DFT results

crystal, symmetry, system, functional, remark, result
CrP (chromium phosphide), P6₃/mmc, -, LDA, -, D(E) averaged from about 0.2 eV below to about 0.2 eV above EF 0.591 states/eV per atom; avg. Fermi velocity vF 3.622 10⁵ m/s
CoV2Se4, C2/m, "(010) surface, 5.0 Å film", PBEsol, -, D(E) averaged from about 0.2 eV below to about 0.2 eV above EF 0.578 states/eV per atom; spin polarization around the Fermi energy -19.06 %; maximum local spin moment 0.910 μ_B
AgAl, R3̄m, -, LDA, -, D(E) averaged from about 0.2 eV below to about 0.2 eV above EF 0.337 states/eV per atom
EuO (europium monoxide), -, "thin (110)-oriented layer, slab thickness of about 9 Å", PBEsol, doubtful, D(E) averaged from about 0.2 eV below to about 0.2 eV above EF 0.851 states/eV per atom; spin polarization around the Fermi energy 92.54 %
HfTiGa2As2, C2, -, PBEsol, -, D(E) averaged from about 0.2 eV below to about 0.2 eV above EF 0.316 states/eV per atom
Fe (iron), Fm3̄m, "(001) facet, 3.4 Å slab", r2SCAN+rVV10, doubtful, D(E) averaged from about 0.2 eV below to about 0.2 eV above EF 2.342 states/eV per atom
Ni₂S₂Tl, -, "thin (101)-oriented layer, thickness ≈ 7 Å, Se substituted for the outermost S", r2SCAN+rVV10, -, D(E) averaged from about 0.2 eV below to about 0.2 eV above EF 0.921 states/eV per atom
TaN (tantalum nitride), -, "thin (101̄0)-oriented layer, slab thickness of about 8 Å", PBE, -, D(E) averaged from about 0.2 eV below to about 0.2 eV above EF 0.373 states/eV per atom
CGe₂Sn₃, P3m1, -, LDA, doubtful, D(E) averaged from about 0.2 eV below to about 0.2 eV above EF 0.105 states/eV per atom
Ru₂TaV (110) surface, P4/mmm, 6.2 Å slab, rSCAN, -, D(E) averaged from about 0.2 eV below to about 0.2 eV above EF 0.953 states/eV per atom
GeNiPtSi (010) surface, P2₁/m, 5.3 Å slab, r²SCAN, -, D(E) averaged from about 0.2 eV below to about 0.2 eV above EF 0.522 states/eV per atom
CuO, P42/mmc, "(101) surface, 5.1 Å film", RPBE, -, D(E) averaged from about 0.2 eV below to about 0.2 eV above EF 0.700 states/eV per atom
Ge₂Si₂TiW, F222, -, r²SCAN, -, D(E) averaged from about 0.2 eV below to about 0.2 eV above EF 0.346 states/eV per atom
CrB-type YGe, Cmcm, "(001) surface, 11.9 Å film", PBE, -, D(E) averaged from about 0.2 eV below to about 0.2 eV above EF 0.518 states/eV per atom
TiNbGe2, Cmmm, "(010) surface, 9.4 Å film", PBE, -, D(E) averaged from about 0.2 eV below to about 0.2 eV above EF 0.684 states/eV per atom
MoW₂ (010) surface, Fmmm, 11.1 Å slab, PBEsol, -, D(E) averaged from about 0.2 eV below to about 0.2 eV above EF 0.684 states/eV per atom